Calculated properties

Crystal	Space group	System	Theory	Remark	Electron affinity (semilocal DFT) [eV]	VBM depth below vacuum (semi-local functional) [eV]	experiment
Zn2(BO3)(OH)	P21	(001) slab	r2SCAN+rVV10	about 1.3 eV less on a face of like energy	3.56	7.12	-
AlGeTe	R-3m	(0001) slab	r2SCAN+rVV10	-	3.63	4.46	-
K2TeO3	P-3	(0001) slab	DFT-r2SCAN	-	0.28	4.19	-
K2NdBr5	Pnma	(011) slab	r2SCAN+rVV10	about 0.6 eV more on a face of like energy; 4f levels left out	2.09	6.49	-
pyrochlore Bi2Sn2O7	Fd-3m	(110) slab	r2SCAN+rVV10	the crystal distorts in a learned potential	3.30	6.41	-
SrAlSiN3	P21	(100) slab	DFT-r2SCAN	-	-0.41	3.49	-
CsYHgSe3	Cmcm	(010) slab	r2SCAN+rVV10	about 1.9 eV more on a face of like energy	1.25	3.09	-
TiSn3O8	Immm	(001) slab	r2SCAN+rVV10	-	5.28	7.67	-
CaHgO2	R-3m	(01-12) slab	r2SCAN+rVV10	-	2.77	5.58	-
NaNiIO6	P312	(11-22) surface	r2SCAN+U+rVV10	-	5.71	7.67	-
Ba5(AsO4)3F	P63/m	(0001) surface	r2SCAN+rVV10	-	0.74	5.76	-
stannite Cu2BeSnS4	-	(001) slab	r2SCAN+rVV10	-	4.37	4.71	-
Ho2O3	C2/m	(20-1) slab	DFT-r2SCAN	4f levels left out	2.00	6.64	-
RaSiO3	P212121	(001) slab	DFT-r2SCAN	-	0.51	5.29	-
Lu2NiMnO6	P21/c	(111) slab	r2SCAN+U+rVV10	-	4.60	6.77	-
ferberite (FeWO4)	P2/c	(010) slab	r2SCAN+rVV10	-	4.16	4.46	-
Na2AgSb	Cmcm	(100) slab	r2SCAN+rVV10	about 0.6 eV more on a face of like energy	2.05	2.88	-
arsenopyrite (FeAsS)	-	(001) slab	r2SCAN+rVV10	about 0.4 eV more on a face of like energy	4.45	5.29	-
Bi2O2(TeO3)	Aem2	(100) slab	r2SCAN+rVV10	-	3.00	5.50	-
tetradymite (Bi2Te2S)	-	(0001) slab	r2SCAN+rVV10	-	4.63	5.12	-
RbNa(OH)2	I4/mcm	(100) surface	r2SCAN+rVV10	-	0.70	5.01	-
Mg4HgS5	R3m	(11-20) surface	DFT-r2SCAN	-	4.06	5.78	-
AgTaWO6	R3	(11-20) slab	r2SCAN+rVV10	a learned potential puts a cut that couldn't be used 0.31 J/m² lower	5.72	7.76	-
SnS2	I-42d	(100) slab	r2SCAN+rVV10	-	4.79	6.93	SnS2 (P-3m1): electron affinity 4.16 eV (single crystal, 300 K, slight surface contamination, possible band bending, XPS and IPES), ionisation energy 6.44 eV (single crystal, 300 K, slight surface contamination, possible band bending, XPS)
MgRuO4	P2/c	(010) slab	r2SCAN+rVV10	-	6.26	6.49	-
AgIn3P2Te2	P-4m2	(001) slab	r2SCAN+rVV10	-	4.45	4.78	-
Ga2MoO6	P42/mnm	(110) slab	r2SCAN+rVV10	-	6.82	7.82	-
Heusler Fe2TiSi	-	(110) slab	r2SCAN+rVV10	-	3.73	4.53	-
BaSrZnWO6	F-43m	(111) slab	r2SCAN+rVV10	from the mean of two faces 0.4 eV apart; about 1.5 eV more on a face of like energy; the crystal distorts in a learned potential	1.57	4.90	-
olivine-type Ca2GeO4	-	(100) slab	r2SCAN+rVV10	-	0.61	4.88	-
corundum-type Mg4Ta2O9	P-3c1	(0001) surface	DFT-r2SCAN	-	0.78	5.69	-
BiSe2	C2/m	(001) slab	r2SCAN+rVV10	-	4.10	4.97	-